At the r2SCAN+D3(BJ) level, 1T-HfSe2 [P-3m1] shows a cell volume per atom of 25 Å3/atom.

According to r²SCAN, trigonal Pb3Zn3Se5Te [P3m1] has a calculated bandgap of 0.8 eV.

According to r²SCAN, tetragonal CdSc2ZrO [P4/mmm] has a density of 5.869 g/cm³, a mean nearest-neighbour (NN) spacing of 2.398 Å, an a-axis lattice constant of 4.415 Å, a c-axis lattice parameter of 4.492 Å and a Cd-site bond length averaged over the 12 nearest neighbours of 3.140 Å.

At the LDA level, rhombohedral ordered Mg0.8Zn0.2O [R-3m] shows a cell volume per atom of 9 Å3/atom.

At the PET-OMat-S (machine-learned potential) level, orthorhombic Na2PbI4 [Cmmm] (remark: without LO-TO splitting) shows a maximum zone-center phonon frequency (no LO-TO splitting) of 146 1/cm.

According to vdW-DF3-opt2, tetragonal ordered AlP0.8Sb0.2 [I-4m2] has an E_form of -0.5 eV per atom.

Experiment gives Sc2O3 (Ia-3) an electronic permittivity of 4 (from n squared). Experiment gives Sc2O3 (cubic, Ia-3) a refractive index of 1.964. At the r²SCAN level, monoclinic Sc2O3 [C2/m] shows a minimum optical phonon frequency ω_min at the Γ point (imaginary modes negative) of 104.3 1/cm, a mean electronic dielectric constant ε_∞ of 4.277 and a directionally averaged long-wavelength refractive index of 2.068.

At the PBEsol level, rhombohedral Ba2CoGa [R3m] shows a minimum optical phonon frequency ω_min at the Γ point (imaginary modes negative) of 35.51 1/cm.

At the GFN1-xTB (tight binding) level, InAl4P4As [R3m] (-2% uniaxial strain along [1-100]) shows an energy relative to the unstrained structure of 2.411 meV atom⁻¹ and a stress along the uniaxial loading direction (positive for tension) of -1.718 GPa.

At the HSE06 level, orthorhombic Ra2SrSe3 [Immm] shows a calculated bandgap of 3.0 eV.

According to MACE-MPA-0 (machine-learned potential), monoclinic CdHg2In3Sb3S3 [Cm] has an E_form of -0.2 eV per atom.

According to PET-OMAD-S+D3(BJ) (machine-learned potential), monoclinic Sb3GaSe2S2Te2 [Cm] has a bulk modulus of 37 GPa.